Measurements on CoFe (Pm-3m) find a density of 8.23 g/cm³ (wairauite, calculated from X-ray cell). Within GGA-PBE, B2 CoFe (Pm-3m) (remark: doubtful: the cells may differ in a second way, such as a distortion that only some of them made, so their differences needn't come from the stated change) is found to have a ρ of 8.275 g/cc and an average nearest-neighbor distance of 2.464 angstrom. As measured, PtS2 (P-3m1) has a density of 7.7 g/cm³ (CdI2 type, single crystal, slightly Pt-deficient, hydrostatic weighing) and a = 3.55 Å (CdI2 type). Within PBE+D3(BJ), PtS2 (P-3m1) is found to have a ρ of 8.311 g/cc, an average nearest-neighbor distance of 2.392 angstrom, a lattice constant a of 3.579 angstrom, a c-axis lattice parameter of 4.668 angstrom and a mean S-site bond distance (CN = 3) of 2.392 angstrom. Within GGA-PBEsol, tetragonal Ruddlesden-Popper Sr3Hf2O7 is found to have a ρ of 7.005 g/cc, an average nearest-neighbor distance of 2.176 angstrom, a lattice constant a of 4.086 angstrom, a c-axis lattice parameter of 20.78 angstrom and a mean Hf-site bond distance (CN = 6) of 2.050 angstrom. Mg2ZrSnO6 (P4/mmm) was studied in GGA-PBE, where its ρ equals 4.382 g/cc, its average nearest-neighbor distance equals 2.192 angstrom, its lattice constant a equals 5.734 angstrom, its c-axis lattice parameter equals 4.087 angstrom and its mean Mg-site bond distance (CN = 12) equals 2.875 angstrom. MoNiGeSi (P21/m) was studied in GGA-PBE, where its ρ equals 7.288 g/cc, its average nearest-neighbor distance equals 2.357 angstrom, its lattice constant a equals 5.719 angstrom, its unit cell dimension b equals 3.360 angstrom, its c-axis lattice parameter equals 6.056 angstrom and its angle β between the conventional lattice vectors a and c equals 90.23 °. Experimentally, CdS (F-43m) has a density of 4.82 g/cm³ (cubic) and a = 5.82 Å (cubic, X-ray diffraction). zinc-blende CdS was studied in r²SCAN, where its ρ equals 4.740 g/cc, its average nearest-neighbor distance equals 2.543 angstrom, its lattice constant a equals 5.872 angstrom and its mean Cd-site bond distance (CN = 4) equals 2.543 angstrom. InGa2PSb2 (I-4m2) was studied in GGA-PBEsol, where its ρ equals 5.349 g/cc, its average nearest-neighbor distance equals 2.566 angstrom, its lattice constant a equals 4.246 angstrom, its c-axis lattice parameter equals 18.21 angstrom and its mean Sb-site bond distance (CN = 4) equals 2.691 angstrom. PbGe4S5 (I4/mmm) was studied in GGA-PBEsol, where its ρ equals 5.264 g/cc, its average nearest-neighbor distance equals 2.558 angstrom, its lattice constant a equals 3.886 angstrom, its c-axis lattice parameter equals 27.50 angstrom and its mean Ge-site bond distance (CN = 6) equals 2.732 angstrom. AuAg2Sb (P3m1) was studied in GGA-PBE, where its ρ equals 10.90 g/cc, its average nearest-neighbor distance equals 2.935 angstrom, its lattice constant a equals 3.134 angstrom, its c-axis lattice parameter equals 9.575 angstrom and its mean Sb-site bond distance (CN = 12) equals 3.127 angstrom. Within r²SCAN, CoPt2NiSi4 (Pm) is found to have a ρ of 9.627 g/cc, an average nearest-neighbor distance of 2.319 angstrom, a lattice constant a of 5.278 angstrom, a unit cell dimension b of 3.455 angstrom, a c-axis lattice parameter of 5.865 angstrom and an angle β between the conventional lattice vectors a and c of 90.51 °. CaTiGa4 (P6/mmm) was studied in GGA-PBEsol, where its ρ equals 5.613 g/cc, its average nearest-neighbor distance equals 2.654 angstrom, its lattice constant a equals 4.289 angstrom, its c-axis lattice parameter equals 6.811 angstrom and its mean Ca-site bond distance (CN = 12) equals 3.114 angstrom. As measured, W0.50Ta0.50Se2 (alloy, CdCl2 type, R-3m) has a density of 8.999 g/cm³ (powder, X-ray density). Within rev-vdW-DF2, WTaSe4 (P-6m2) is found to have a ρ of 8.826 g/cc, an average nearest-neighbor distance of 2.576 angstrom, a lattice constant a of 3.376 angstrom, a c-axis lattice parameter of 12.97 angstrom and a mean Ta-site bond distance (CN = 6) of 2.591 angstrom. Within rev-vdW-DF2, Zr2S3Se (P3m1) is found to have a ρ of 4.225 g/cc, an average nearest-neighbor distance of 2.587 angstrom, a lattice constant a of 3.685 angstrom, a c-axis lattice parameter of 23.90 angstrom and a mean Zr-site bond distance (CN = 6) of 2.599 angstrom. BaSrHf2O6 (Fm-3m) (under biaxial strain of -0.8% in the (110) plane) was studied in GGA-PBEsol, where its ρ equals 8.097 g/cc, its average nearest-neighbor distance equals 2.222 angstrom, its shortest O–neighbor distance in the first coordination shell equals 2.047 angstrom, its maximum first-shell bond length around oxygen equals 2.061 angstrom and its strain perpendicular to the (110) plane equals 0.554 %. Within GGA-PBEsol, MgHgBi (F-43m) is found to have a ρ of 8.645 g/cc, an average nearest-neighbor distance of 3.002 angstrom, a lattice constant a of 6.934 angstrom and a mean Hg-site bond distance (CN = 8) of 3.002 angstrom. Experimentally, BiSb (R-3m) has a density of 8.392 g/cm³ (284.15 K, specific gravity of Bi-Sb alloy). Within r²SCAN, BiSb (Fm-3m) is found to have a ρ of 8.562 g/cc, an average nearest-neighbor distance of 3.177 angstrom, a lattice constant a of 6.354 angstrom and a minimum distance from Bi to any other atom of 3.177 angstrom. Ni2Cu3Ag3 (P-6m2) was studied in GGA-PBE, where its ρ equals 8.838 g/cc, its average nearest-neighbor distance equals 2.475 angstrom, its lattice constant a equals 4.219 angstrom, its c-axis lattice parameter equals 7.698 angstrom and its average first-shell bond length around the Ag site equals 2.699 angstrom. MnN (Fm-3m) was studied in GGA-PBEsol, where its ρ equals 6.873 g/cc, its average nearest-neighbor distance equals 2.027 angstrom, its lattice constant a equals 4.054 angstrom and its minimum distance from Mn to any other atom equals 2.027 angstrom. BaZrPb6 (P4/mmm) was studied in GGA-PBEsol, where its ρ equals 10.56 g/cc, its average nearest-neighbor distance equals 3.335 angstrom, its lattice constant a equals 4.999 angstrom, its c-axis lattice parameter equals 9.263 angstrom and its mean Pb-site bond distance (CN = 12) equals 3.452 angstrom. Within GGA-PBE, Y2TaPO8 (Cm) is found to have a ρ of 6.050 g/cc, an average nearest-neighbor distance of 1.883 angstrom, a lattice constant a of 14.69 angstrom, a unit cell dimension b of 3.765 angstrom, a c-axis lattice parameter of 5.149 angstrom and an angle β between the conventional lattice vectors a and c of 93.61 °. CuZnH4 (Cmmm) was studied in GGA-PBE, where its ρ equals 4.089 g/cc, its average nearest-neighbor distance equals 1.723 angstrom, its lattice constant a equals 6.505 angstrom, its unit cell dimension b equals 6.740 angstrom, its c-axis lattice parameter equals 2.463 angstrom and its mean Cu-site bond distance (CN = 6) equals 1.802 angstrom. Within GGA-PBEsol, MgCuAl4O8 (F-43m) is found to have a ρ of 4.051 g/cc, an average nearest-neighbor distance of 1.920 angstrom, a lattice constant a of 8.097 angstrom and a mean Cu-site bond distance (CN = 4) of 1.952 angstrom. AgAl2NbCo8 (P3m1) was studied in GGA-PBEsol, where its ρ equals 8.403 g/cc, its average nearest-neighbor distance equals 2.423 angstrom, its lattice constant a equals 4.661 angstrom, its c-axis lattice parameter equals 7.627 angstrom and its mean Ag-site bond distance (CN = 16) equals 2.765 angstrom. Experiment gives BaMg2Bi2 (P-3m1) a density of 5.95 g/cm³ (Al2CaSi2 type, X-ray density) and a = 4.86, c = 8.22 Å (Al2CaSi2 type, X-ray diffraction). Within GGA-PBEsol, BaMg2Bi2 (P-3m1) is found to have a ρ of 6.024 g/cc, an average nearest-neighbor distance of 3.069 angstrom, a lattice constant a of 4.851 angstrom, a c-axis lattice parameter of 8.168 angstrom and a mean Ba-site bond distance (CN = 6) of 3.520 angstrom. Within GGA-PBEsol, Sr2WO4 (I4/mmm) is found to have a ρ of 7.267 g/cc, an average nearest-neighbor distance of 2.115 angstrom, a lattice constant a of 3.888 angstrom, a c-axis lattice parameter of 12.79 angstrom and a mean W-site bond distance (CN = 6) of 1.993 angstrom. In the lab, RhTe2 (Pa-3) shows a density of 8.84 g/cm³ (pyrite, polycrystal) and a = 6.441 Å (pyrite, low-temperature form). Within GGA-PBE, pyrite-type RhTe2 is found to have a ρ of 8.551 g/cc, an average nearest-neighbor distance of 2.695 angstrom, a lattice constant a of 6.528 angstrom and a mean Rh-site bond distance (CN = 6) of 2.695 angstrom. Within PBE+D3(BJ), In2SeS (P-6m2) is found to have a ρ of 5.067 g/cc, an average nearest-neighbor distance of 2.598 angstrom, a lattice constant a of 3.956 angstrom, a c-axis lattice parameter of 16.48 angstrom and a mean In-site bond distance (CN = 4) of 2.647 angstrom. Within GGA-PBEsol, TaTi2RuSi4 (Pmmm) is found to have a ρ of 7.166 g/cc, an average nearest-neighbor distance of 2.512 angstrom, a lattice constant a of 3.677 angstrom, a unit cell dimension b of 4.405 angstrom, a c-axis lattice parameter of 7.011 angstrom and a mean Ru-site bond distance (CN = 12) of 2.705 angstrom. In3AsSb2 (I-4m2) was studied in r²SCAN, where its ρ equals 5.573 g/cc, its average nearest-neighbor distance equals 2.756 angstrom, its lattice constant a equals 4.538 angstrom, its c-axis lattice parameter equals 19.18 angstrom and its mean In-site bond distance (CN = 4) equals 2.777 angstrom. Within GGA-PBEsol, MnPbO3 (R3c) (remark: not the ground state) is found to have a ρ of 9.181 g/cc, an average nearest-neighbor distance of 2.026 angstrom, a lattice constant a of 5.434 angstrom, a c-axis lattice parameter of 13.16 angstrom and a mean Pb-site bond distance (CN = 6) of 2.568 angstrom. Experiment gives CuGaTe2 (chalcopyrite, I-42d) a density of 5.99 g/cm³. Within GGA-PBEsol, CuGaTe2 (P4/mmm) is found to have a ρ of 7.366 g/cc, an average nearest-neighbor distance of 2.770 angstrom, a lattice constant a of 3.976 angstrom, a c-axis lattice parameter of 5.539 angstrom and a mean Te-site bond distance (CN = 6) of 2.798 angstrom. Experiment gives InP (cubic, F-43m) a density of 4.79 g/cm³. rock-salt InP (Fm-3m) was studied in r²SCAN, where its ρ equals 5.842 g/cc, its average nearest-neighbor distance equals 2.747 angstrom, its lattice constant a equals 5.493 angstrom and its mean P-site bond distance (CN = 6) equals 2.747 angstrom.